Calculated properties

We ran DFT-r2SCAN on Mg8Pt in I4/mmm and found that its free-carrier plasma frequency is 5.93 eV, its root-mean-square Fermi velocity is 9.39 ×10⁵ m/s, its resistivity–mean free path product (ρλ) is 13.8 ×10⁻¹⁶ Ω m², its lowest free-carrier plasma energy is 5.63 eV, its maximum plasma frequency is 6.48 eV and its ρλ product along the best axis is 11.8 ×10⁻¹⁶ Ω m².

When MnCs3F7 in P4/mbm is calculated with r²SCAN+U shifted to the HSE06 gap, the RI (long-wavelength limit) is 1.57, the electronic contribution to the dielectric constant is 2.46, the index of refraction at 589 nm is 1.59, the double refraction at long wavelengths is 0.004, the birefringence at 589 nm is 0.005 and the V-number is 49.

When ReMgBa2N4 in P21/m is calculated with DFT-r2SCAN, the average QTAIM charge of Ba is 1.33 e, the average QTAIM charge of Mg is 1.67 e, the average QTAIM charge of Re is 2.05 e and the average QTAIM charge of N is -1.60 e.

When Re2Tl3OBr10 in I4/mmm is calculated with r²SCAN+rVV10, the net spin moment is 0.00 Bohr magnetons per atom.

When Zn4Cu3Fe in P4/mmm is calculated with DFT-r2SCAN, the formation energy from the elements is -0.07 eV atom⁻¹.

When FeZrAs in Pnma is calculated with DFT-r2SCAN, the V_zz(Zr) is -2.38 ×10²¹ V/m², the Zr quadrupolar asymmetry parameter η_Q is 0.13, the absolute value of the nuclear quadrupole coupling constant of zirconium is 10.1 MHz, the maximum zirconium nuclear quadrupole resonance (NQR) frequency is 3.03 MHz, the V_zz(Fe) is -1.69 ×10²¹ V/m² and the Fe quadrupolar asymmetry parameter η_Q is 0.92.

When Mn2CuGeS4 in I-42m is calculated with DFT-r2SCAN, the number of 3d electrons per copper atom in filled states is 9.7, the centroid of the occupied Cu 3d PDOS (E_F = 0) is -2.36 eV, the number of 3d electrons per manganese atom in filled states is 5.3, the centroid of the occupied Mn 3d PDOS (E_F = 0) is -3.61 eV, the number of 4s electrons per germanium atom in filled states is 1.6 and the centroid of the occupied Ge 4s PDOS (E_F = 0) is -8.73 eV.

We ran DFT-r2SCAN on SnPtMg4 in C2/c and found that its colour parameter L* is 84, its redness (a*) is 2, its CIE 1976 b* coordinate is -1 and its C*_ab is 2.

When Mn6Co5Ge in Cmmm is calculated with DFT-r2SCAN, the G-modulus is 100 GPa, the Young's modulus is 227 GPa, the Poisson ratio is 0.14, the crystallographic density D_x is 7.96 g/cm³, the K is 103 GPa and the universal anisotropy is 0.89.

When Cr2TaB6 in P6/mmm is calculated with DFT-r2SCAN, the unscreened free-carrier plasma energy ħω_p is 3.74 eV, the minimum unscreened plasma energy over polarizations is 3.05 eV, the lowest plasmon excitation energy is 23.08 eV, the plasmonic FOM (−Re ε/Im ε) at 633 nm is 0.28, the solar absorptance α_s (opaque) is 42 % and the visible light transmittance of a 10 nm film is 27 %.

We ran DFT-r2SCAN on L21 AlFeCo2 and found that its G-modulus is 120 GPa, its Young's modulus is 302 GPa, its Poisson ratio is 0.25, its crystallographic density D_x is 7.36 g/cm³, its K is 205 GPa and its universal anisotropy is 0.75.

We ran r²SCAN+U on TiFe2Sr3O9 in P-3m1 and found that its number of 3d electrons per iron atom in filled states is 5.6, its centroid of the occupied Fe 3d PDOS (E_F = 0) is -5.85 eV, its number of 3d electrons per titanium atom in filled states is 2.0, its centroid of the occupied Ti 3d PDOS (E_F = 0) is -3.40 eV, its number of 2p electrons per oxygen atom in filled states is 5.1 and its centroid of the occupied O 2p PDOS (E_F = 0) is -2.42 eV.